First-principles data

compound & symmetry & case & functional & result \\
\hline
β-CuCNS & R3m & Nb substituting for Cu, 1 in 8 & SCAN0 & calculated energy gap between occupied and unoccupied states 2.142 eV \\
Al4TiGeO10 & Amm2 & Si substituting for Al (site 2 of 2), 12.5% Si & DD-RSH-CAM & calculated energy gap between occupied and unoccupied states 4.125 eV; net spin magnetization integrated over the cell 1 Bohr magnetons; largest atomic spin magnetic moment 0.738 Bohr magnetons \\
GaAl3As4 & I-42m & neutral Al vacancy (site 2 of 2), 32-atom cell & hybrid DFT (HSE06) & calculated energy gap between occupied and unoccupied states 0.000 eV \\
Pb$_{3}$Sn$_{3}$S$_{4}$Se$_{2}$ & P$\bar{1}$, #2 & gold at the tin position (next to 3 S and 3 Se), site fraction 1/9 & hybrid DFT (HSE06) & calculated energy gap between occupied and unoccupied states 0.000 eV \\